Computed values

We ran r2SCAN ΔSCF on an aluminum substitutional on zinc adjacent to a nitrogen substitutional on oxygen in wurtzite zinc monoxide (charge 0, atom: O with 1 Al at 1.81 Å and 3 Zn at 2.01 to 2.05 Å, 1.8 Å from the defect) (remark: such values missed their lab check) and found that its O 1s binding energy shift with respect to the pristine bulk is 0.52 eV, its initial-state term of ΔE_B(O 1s) (defective minus perfect crystal) is 0.31 eV and its final-state relaxation contribution to the O 1s BE shift from the perfect-lattice value is 0.21 eV. We ran LAK ΔSCF on r2SCAN geometries on an O atom (neighbours Ga at 1.83 Å (which has 4 O), Zn at 1.92 Å (4 O), Zn at 1.93 Å (4 O)) in amorphous InGaZnO4 (cooled at 3 K/ps) (defect-free, quenched sample 1) (remark: not checked against measurements; a learned potential made the glass) and found that its XPS chemical shift ΔE_b of the O 1s level relative to its mean in the defect-free film is -0.19 eV. When an O atom (of a hydroxyl; neighbours In at 2.22 Å (which has 6 O), In at 2.24 Å (6 O), In at 2.65 Å (6 O); H at 0.974 Å; 0.97 Å from the defect) at interstitial H (charge -1; as a hydroxyl; nearest metals Zn at 2.6 Å, In at 2.7 Å, In at 2.8 Å, Zn at 2.9 Å and In at 3.1 Å) in In-Zn-O in the amorphous phase (In:Zn at. ratio 2:1) is calculated with r2SCAN ΔSCF (remark: a learned potential made the glass; it may ionize in a larger cell; metals trap two of the electrons, and in HSE06 such forms are almost never as stable as charge +1; without the cell's charged background, about 0.2 eV higher per unit of positive charge), the XPS chemical shift ΔE_b of the O 1s level relative to its mean in the defect-free film is 1.33 eV. We ran r2SCAN ΔSCF on r2SCAN+rVV10 geometries on an O atom (in C5H13O2Si; bonded to C and Si; one of 2 alike) of the adsorbed product of the step Si-H* + Si(nPr)(OMe)3 → Si-Si(nPr)(OMe)2* + MeOH on Si(100)-(2×1), with one H on each dimer atom (coverage 0.85 per nm²) (remark: not checked against measurements; the product may have lower forms) and found that its core-level O 1s binding-energy shift (relative to O bonded to C and Si in gaseous Si(nPr)(OMe)3) is -1.14 eV, its initial-state part of the O 1s shift (relative to O bonded to C and Si in gaseous Si(nPr)(OMe)3) is 0.52 eV and its final-state (screening) part of the O 1s shift (relative to O bonded to C and Si in gaseous Si(nPr)(OMe)3) is -1.66 eV. When an O atom (bonded to 2 Si at 1.63 to 1.64 Å with an angle of 158°; 2.6 Å from the defect's centre; 0.1 Å into the Si from the Si/SiO2 interface at the channel's upper face) at interstitial H (charge 0; spin moment 1 μB; 0.2 Å into the Si from the Si/SiO2 interface at the channel's upper face) in a stack of HfO₂/SiO₂/Si(001) is calculated with PBEsol ΔSCF on HSE06 geometries (remark: atoms' shifts narrowly missed their lab check; one small model of the interface; the mean of any spin-split line), the O 1s BE shift vs. the same atom without the defect is 0.12 eV. When an O atom (neighbours Zn at 1.85 Å (which has 3 O), Zn at 1.90 Å (4 O), Zn at 1.94 Å (4 O); 2.81 Å from the defect) at an O vacancy (charge 0; the missing O was bonded to 1 In, 1 Ga and 1 Zn; nearest metals Ga at 1.7 Å, In at 1.8 Å, Zn at 2.5 Å, Zn at 3.3 Å and Zn at 3.5 Å) in amorphous oxide with a metal composition of In:Ga:Zn = 1:3:6 is calculated with r2SCAN ΔSCF (remark: not checked against measurements; a learned potential made the glass), the XPS chemical shift ΔE_b of the O 1s level relative to its mean in the defect-free film is -0.30 eV. We ran PBEsol ΔSCF on HSE06 geometries on an O atom (bonded to 3 Hf at 2.04 to 2.19 Å; 1.8 Å into the orthorhombic HfO2 from the interface) in a stack of orthorhombic HfO₂(100) film on an amorphous SiO₂ substrate (remark: atoms' shifts narrowly missed their lab check; one small model of the interface) and found that its O 1s CLS (ref. mean BE inside o-HfO₂) is -0.08 eV, its initial-state part of the O 1s shift (relative to the mean line inside the orthorhombic HfO2) is -0.15 eV and its final-state (screening) part of the O 1s shift (relative to the mean line inside the orthorhombic HfO2) is 0.07 eV. We ran LAK ΔSCF on r2SCAN geometries on the O atom (of those within 4 Å) whose 1s level changes most at interstitial H (charge -1) in amorphous oxide with a metal composition of In:Ga:Zn = 2:2:1 (remark: not checked against measurements; a learned potential made the glass; without the cell's charged background, about 0.2 eV higher per unit of positive charge; some sites aren't minima in HSE06; some sites include a lasting rearrangement of the glass; most sites probably have a lower form) and found that its average O 1s binding energy shift of 32 sites with respect to the O average in the defect-free film is -0.39 eV, its minimum ΔE_B(O 1s) over 32 sites, referenced to the mean for O in the defect-free film is -1.00 eV, its O 1s BE shift vs. the defect-free film's O mean (highest of 32 sites) is 0.80 eV, its chemical shift of the O 1s binding energy with respect to its average in the defect-free film, averaged over the 3 O atoms bound to 2 In and 1 Ga is -0.57 eV, its O 1s BE shift vs. the defect-free film's O mean (average of the 3 sites with 3 In as bonded neighbors) is -0.63 eV and its chemical shift of the O 1s binding energy with respect to its average in the defect-free film, averaged over the 3 O atoms bound to 3 In and 1 Ga is -0.24 eV. We ran LAK ΔSCF on r2SCAN geometries on an O atom (bonded to 1 Si at 1.61 Å and 1 Ru at 1.99 Å with an angle of 121°; 2.0 Å into the amorphous SiO2 from the electrode's outer plane) in a stack of Ru(0001)–amorphous SiO₂–Ru(0001) junction with O added at an areal density of 1.1 nm⁻² (remark: atoms' shifts narrowly missed their lab check; one small model of the interface; the shift's zero is unsure by a few tenths of an eV) and found that its O 1s CLS vs. mean BE in a-SiO₂ at 3–5.5 Å from the metal is -2.82 eV. When the O atom (of those within 4 Å) whose 1s level changes most at interstitial H (charge -1) in Ga-Zn-O in the amorphous phase (Ga:Zn at. ratio 1:1) is calculated with r2SCAN ΔSCF (remark: not checked against measurements; a learned potential made the glass; without the cell's charged background, about 0.2 eV higher per unit of positive charge; some sites include a lasting rearrangement of the glass; most sites probably have a lower form), the average O 1s binding energy shift of 8 sites with respect to the O average in the defect-free film is -0.27 eV, the minimum ΔE_B(O 1s) over 8 sites, referenced to the mean for O in the defect-free film is -0.87 eV and the O 1s BE shift vs. the defect-free film's O mean (highest of 8 sites) is 0.26 eV. When an O atom (neighbours Zn at 1.95 Å (which has 4 O), Zn at 2.00 Å (4 O), Zn at 2.02 Å (4 O), Zn at 2.12 Å (3 O); 3.7 Å from the defect) at an O vacancy (charge 0; the missing O was bonded to 2 In and 2 Zn; nearest metals In at 1.4 Å, Zn at 2.1 Å, In at 2.7 Å, Zn at 3.2 Å and Zn at 3.3 Å) in In-Zn-O in the amorphous phase (In:Zn at. ratio 1:3) is calculated with HSE06 ΔSCF on r2SCAN geometries (remark: not checked against measurements; a learned potential made the glass; includes a lasting rearrangement of the glass), the XPS chemical shift ΔE_b of the O 1s level relative to its mean in the defect-free film is 0.12 eV. We ran HSE06 ΔSCF on r2SCAN geometries on an O atom (of a hydroxyl; neighbours Ga at 2.05 Å (which has 4 O), Zn at 2.07 Å (4 O), In at 2.28 Å (5 O); H at 0.970 Å; 0.97 Å from the defect) at interstitial H (charge -1; as a hydroxyl; nearest metals Ga at 2.3 Å, Zn at 2.3 Å, In at 2.6 Å, Ga at 2.8 Å and Ga at 3.0 Å) in amorphous oxide with a metal composition of In:Ga:Zn = 1:2:1 (remark: a learned potential made the glass; it may ionize in a larger cell; metals trap two of the electrons, and in HSE06 such forms are almost never as stable as charge +1; without the cell's charged background, about 0.2 eV higher per unit of positive charge) and found that its XPS chemical shift ΔE_b of the O 1s level relative to its mean in the defect-free film is 1.96 eV.